crystal & system & method & remark & result \\
\hline
O vacancy in low-density a-InGaZnO4 (density 4.75 g/cm³) & average of O sites with first-shell composition In2Zn1 & DFT-r2SCAN & a learned potential made the glass; not checked against measurements & energy relative to the average O site (charge +2) -0.16 eV \\
an O vacancy in amorphous In-Zn oxide (In:Zn = 1:5) & mean over O sites bonded to 1 In + 3 Zn & DFT-r2SCAN & a learned potential made the glass; not checked against measurements & energy relative to the average O site (charge +2) 0.09 eV \\
interstitial H in amorphous Ga-Zn oxide (Ga:Zn = 1:1) & mean over O sites bonded to 1 Ga + 2 Zn & DFT-r2SCAN & a learned potential made the glass; not checked against measurements & energy relative to the average O site (charge +1) -0.26 eV \\
interstitial H in a non-crystalline In-Ga-Zn mixed oxide (In:Ga:Zn = 2:2:1 by moles of metal) & O-site average, local bonding environment 1 In/1 Ga/1 Zn & DFT-r2SCAN & a learned potential made the glass; not checked against measurements & energy relative to the average O site (charge +1) -0.19 eV \\
interstitial H in a non-crystalline In-Ga-Zn mixed oxide (In:Ga:Zn = 5:1:3 by moles of metal) & site-averaged, O coordinated to 3 In & DFT-r2SCAN & a learned potential made the glass; not checked against measurements & energy relative to the average O site (charge +1) -0.31 eV \\
interstitial H in a non-crystalline In-Ga-Zn mixed oxide (In:Ga:Zn = 1:1:2 by moles of metal) & average of O sites with first-shell composition Ga2Zn1 & DFT-r2SCAN & a learned potential made the glass; not checked against measurements & energy relative to the average O site (charge +1) 0.13 eV \\
amorphous indium gallium oxide (In:Ga = 1:1 in atomic ratio) with interstitial hydrogen & average of O sites with first-shell composition In1Ga2 & DFT-r2SCAN & a learned potential made the glass; not checked against measurements & energy relative to the average O site (charge +1) 0.02 eV \\
interstitial H in a non-crystalline In-Ga-Zn mixed oxide (In:Ga:Zn = 3:1:2 by moles of metal) & site-averaged, O coordinated to 3 In & DFT-r2SCAN & a learned potential made the glass; not checked against measurements & energy relative to the average O site (charge +1) -0.25 eV \\
amorphous gallium zinc oxide (Ga:Zn = 1:5 in atomic ratio) with interstitial hydrogen & site-averaged, O coordinated to 4 Zn & DFT-r2SCAN & a learned potential made the glass; not checked against measurements & energy relative to the average O site (charge +1) -0.04 eV \\
interstitial H in a non-crystalline In-Ga-Zn mixed oxide (In:Ga:Zn = 2:1:2 by moles of metal) & average of O sites with first-shell composition In2Ga1 & DFT-r2SCAN & a learned potential made the glass; not checked against measurements & energy relative to the average O site (charge +1) 0.04 eV \\
interstitial H in amorphous In-Ga-Zn oxide (In:Ga:Zn = 5:1:6) & mean over O sites bonded to 1 Ga + 2 Zn & DFT-r2SCAN & a learned potential made the glass; not checked against measurements & energy relative to the average O site (charge +1) -0.15 eV \\
interstitial H in amorphous In-Ga-Zn oxide (In:Ga:Zn = 3:2:1) & mean over O sites bonded to 2 In + 1 Ga + 1 Zn & DFT-r2SCAN & a learned potential made the glass; not checked against measurements & energy relative to the average O site (charge +1) 0.12 eV \\
oxygen vacancy (V_O) in amorphous indium gallium zinc oxide with In:Ga:Zn = 1:1:4 & site-averaged, O coordinated to 3 Zn & DFT-r2SCAN & a learned potential made the glass; not checked against measurements & energy relative to the average O site (charge +2) -0.15 eV \\
interstitial H in a non-crystalline In-Ga-Zn mixed oxide (In:Ga:Zn = 2:3:1 by moles of metal) & average of O sites with first-shell composition In1Ga2 & DFT-r2SCAN & a learned potential made the glass; not checked against measurements & energy relative to the average O site (charge +1) 0.01 eV \\
an O vacancy in amorphous In-Ga-Zn oxide (In:Ga:Zn = 1:3:6) & mean over O sites bonded to 1 Ga + 2 Zn & DFT-r2SCAN & a learned potential made the glass; not checked against measurements & energy relative to the average O site (charge +2) 0.03 eV \\
interstitial H in a non-crystalline In-Ga-Zn mixed oxide (In:Ga:Zn = 1:4:1 by moles of metal) & average of O sites with first-shell composition Ga2Zn2 & DFT-r2SCAN & a learned potential made the glass; not checked against measurements & energy relative to the average O site (charge +1) 0.10 eV \\
interstitial H in amorphous Ga-Zn oxide (Ga:Zn = 2:1) & mean over O sites bonded to 2 Ga & DFT-r2SCAN & a learned potential made the glass; not checked against measurements & energy relative to the average O site (charge +1) -0.36 eV \\
oxygen vacancy in amorphous In–Ga–O (In:Ga = 2:1) & site-averaged, O coordinated to 4 In & DFT-r2SCAN & a learned potential made the glass; not checked against measurements & energy relative to the average O site (charge +2) 0.01 eV \\
interstitial H in a non-crystalline In-Ga-Zn mixed oxide (In:Ga:Zn = 10:1:1 by moles of metal) & average of O sites with first-shell composition In2Zn2 & DFT-r2SCAN & a learned potential made the glass; not checked against measurements & energy relative to the average O site (charge +1) -0.25 eV \\
interstitial H in a non-crystalline In-Ga-Zn mixed oxide (In:Ga:Zn = 3:1:1 by moles of metal) & average of O sites with first-shell composition In3Ga1 & DFT-r2SCAN & a learned potential made the glass; not checked against measurements & energy relative to the average O site (charge +1) 0.29 eV \\
interstitial H in amorphous In-Ga-Zn oxide (In:Ga:Zn = 1:2:1) & mean over O sites bonded to 2 In + 2 Ga & DFT-r2SCAN & a learned potential made the glass; not checked against measurements & energy relative to the average O site (charge +1) 0.24 eV \\
oxygen vacancy (V_O) in amorphous indium gallium zinc oxide with In:Ga:Zn = 2:1:1 & average of O sites with first-shell composition In2Zn2 & DFT-r2SCAN & a learned potential made the glass; not checked against measurements & energy relative to the average O site (charge +2) 0.03 eV \\
interstitial H in a non-crystalline In-Ga-Zn mixed oxide (In:Ga:Zn = 2:1:3 by moles of metal) & average of O sites with first-shell composition In1Zn3 & DFT-r2SCAN & a learned potential made the glass; not checked against measurements & energy relative to the average O site (charge +1) -0.05 eV \\
interstitial H in a non-crystalline In-Ga-Zn mixed oxide (In:Ga:Zn = 1:3:2 by moles of metal) & average of O sites with first-shell composition In2Ga2 & DFT-r2SCAN & a learned potential made the glass; not checked against measurements & energy relative to the average O site (charge +1) 0.48 eV \\